Simulation summary

1. NaSr<sub>15</sub>Ir<sub>8</sub>Ta<sub>8</sub>O<sub>48</sub> in R3: DFT (r2SCAN) enthalpy of formation -2.64 eV/atom
2. GdBi<sub>18</sub>Sb<sub>5</sub>Se<sub>36</sub> in Pm: r²SCAN+rVV10 enthalpy of formation -0.45 eV/atom
3. Rh<sub>2</sub>Pd<sub>2</sub>HgGa<sub>3</sub> in P4/mmm: DFT (r2SCAN) enthalpy of formation -0.58 eV/atom
4. GaNbWO6 in Cc: r²SCAN+U enthalpy of formation -2.27 eV/atom
5. Sr<sub>2</sub>Bi in I4/mmm: DFT (r2SCAN) enthalpy of formation -0.94 eV/atom
6. Cu<sub>2</sub>GaAlS<sub>4</sub> in I-4: hybrid DFT (HSE06) enthalpy of formation -0.86 eV/atom
7. pyrochlore Y<sub>2</sub>Ge<sub>2</sub>O<sub>7</sub>: hybrid DFT (HSE06) enthalpy of formation -2.71 eV/atom
8. Au<sub>2</sub>GaAlO<sub>4</sub> in P-3m1: hybrid DFT (HSE06) enthalpy of formation -1.55 eV/atom
9. BiHgO<sub>2</sub>I in P4mm: r²SCAN+D4 enthalpy of formation -0.81 eV/atom
10. MgHf3C2 in P63/mmc: DFT (r2SCAN) enthalpy of formation -0.75 eV/atom
11. AcBiAl2O6 in Imm2: hybrid DFT (HSE06) enthalpy of formation -2.74 eV/atom
12. NaLaTi<sub>2</sub>O<sub>6</sub> in R3: DFT (r2SCAN) enthalpy of formation -3.31 eV/atom
13. La2SbN in P21/m: DFT (r2SCAN) enthalpy of formation -1.59 eV/atom
14. LaAsS in Pnma: r²SCAN+rVV10 enthalpy of formation -1.93 eV/atom
15. AlV(P<sub>2</sub>O<sub>7</sub>)<sub>2</sub> in P-1: r²SCAN+rVV10 enthalpy of formation -2.53 eV/atom
16. MgBeP<sub>4</sub>O<sub>12</sub> in C222<sub>1</sub>: DFT (r2SCAN) enthalpy of formation -2.51 eV/atom